Simulation summary

Task: estimate the VASP (PBEsol) result for 550 °C-annealed GaP with an AlP content of 20% and beryllium doping of 10^17.25 cm⁻³ (growth conditions: 1000 °C, anion share 0.45, 10^−1 bar hydrogen).
Answer: log10 of the p-type carrier density in 1/cm³ 17.21, acceptor ionization energy E$_A$ 0.0476 eV, base-10 logarithm of the compensating charge per cubic centimeter 13.04 and supersaturation expressed as a chemical potential difference -1.25 eV